At the DFT (r2SCAN) level, the (112) face of tetragonal LiPd$_{2}$Tl (I4/mmm, no. 139) shows a work function Φ of 4.07 eV.
Measurements on SSn (Pnma) find a band gap of 1.07 eV. At the r2SCAN+rVV10 level, monoclinic SSn (P2$_{1}$/m, no. 11) shows a calculated energy gap of 0.41 eV.
At the DFT (r2SCAN) level, the (310) face of orthorhombic F$_{6}$SrZr (Cmme, no. 67) shows a surface formation energy of 0.60 J/m2.
According to r2SCAN+rVV10, orthorhombic N$_{2}$SiZn has a density of 4.94 g/cm^3, a decomposition energy ΔE$_{d}$ (compound minus competing phases) of -212 meV per atom and an atomization energy per atom of 5.05 eV/atom.
According to hybrid DFT (HSE06), C-type Lu$_{2}$O$_{3}$ has a net magnetic moment μ of 0.00 μ_B/atom.
At the DFT (r2SCAN) level, the (010) face of orthorhombic Nb$_{2}$O$_{6}$Sr (Pbcn, no. 60) shows an ionisation energy of 7.38 eV.
At the DFT (r2SCAN) level, the (010) face of orthorhombic Ga$_{2}$LuPd (Cmcm, no. 63) shows a surface formation energy of 1.29 J/m2.
As measured, La3AgGeS7 (P63) has a band gap of 2.5 eV (hexagonal). According to hybrid DFT (HSE06), La₃AgGeS₇ (P6₃) has a calculated energy gap of 2.81 eV.
At the HSEsol level, HfW2O8 (C2/c) shows a calculated energy gap of 4.67 eV.
According to DFT (r2SCAN), orthorhombic Ag$_{4}$Ba$_{4}$Ge$_{2}$Te$_{9}$ (Pbam, no. 55) has a net magnetic moment μ of 0.00 μ_B/atom.
At the r2SCAN, against HSE06's band edges level, a substitutional Cr impurity at the Hf site (Cr$_{\mathrm{Hf}}$) in orthorhombic C$_{2}$HfN$_{4}$ (Pbcn, no. 60) shows a donor depth below E$_{c}$ of 3.79 eV, an energy of the defect's acceptor level (E$_{VBM}$ = 0) of 0.92 eV, a depth ΔE of the deepest defect level from the closer of E$_{c}$ and E$_{v}$ of 0.92 eV, a defect-related photoluminescence (PL) peak energy of 2.41 eV and a classical barrier for nonradiative carrier capture of 2.79 eV.
At the hybrid DFT (HSE06) level, hexagonal InO$_{3}$Pr (P6$_{3}$cm, no. 185) (remark: 4f levels left out) shows a calculated energy gap of 3.56 eV.